reaction Ni(CH2CHCH2)(Cp)* → Ni(CH2CHCH2)* + (Cp)* on Ni/Si-terminated NiSi(111) by r²SCAN+rVV10//rev-vdW-DF2 (remark: this method puts whole depositions too far uphill) → ΔEr (each adsorbed species calculated separately) -2.57 eV
one W atom on free-standing monolayer 1H-MoS2 with a 21.8° tilt boundary of pentagons and heptagons, with Mo-Mo bonds, where it lands by r²SCAN+rVV10 (remark: this method missed its lab check) → out-of-plane distance from the center plane of the sheet 1.50 Å
low-density amorphous InGaZnO₄ (5.53 g/cm³), In atom (neighbours O at 2.08, 2.09, 2.10, 2.11 and 2.23 Å; nearest metal Zn at 3.12 Å; 4.37 Å from the defect) at an O vacancy holding one H (charge 0; as H on metal; the missing O was bonded to 3 In and 1 Ga; nearest metals Ga at 1.9 Å, In at 2.6 Å, In at 2.6 Å, In at 3.2 Å and Ga at 3.2 Å) by LAK on r²SCAN geometries (remark: not checked against measurements; a learned potential made the glass; the isotropic part lacks core polarization; this form is never the stable one in HSE06) → A_iso(¹¹⁵In) 21.9 MHz, ¹¹⁵In HFCC (smallest-magnitude principal component) 20.2 MHz, middle eigenvalue of the In-115 hyperfine matrix (ordered by magnitude) 20.4 MHz, principal hyperfine parameter Aii of ¹¹⁵In (largest in magnitude) 25.1 MHz
nearest-neighbor Cl_S–Cl_S pair on opposite sides of a free-standing 2H-MoS₂ monolayer by rev-vdW-DF2 (remark: a lower bound, as the guest's own compounds aren't counted; not checked against measurements) → E^f(q = 0) at the Mo-rich limit, Cl chemical potential set by gaseous Cl₂ -0.60 eV, E^f(q = 0) at the S-rich limit, Cl chemical potential set by gaseous Cl₂ 2.07 eV